DFT (r2SCAN) run on tetragonal Ga5ZnCo4 [P4/mmm, No. 123] finished: stiffness matrix element C11 = 207 GPa, stiffness matrix element C12 = 131 GPa, stiffness matrix element C13 = 120 GPa, stiffness matrix element C33 = 182 GPa, stiffness matrix element C44 = 86.9 GPa, stiffness matrix element C66 = 85.1 GPa
DFT (r2SCAN) run on Cu2Au3Al [Cmmm] finished: intensity reflection coefficient at 450 nm = 50 %, intensity reflection coefficient at 550 nm = 64 %, intensity reflection coefficient at 633 nm = 82 %, intensity reflection coefficient at 650 nm = 84 %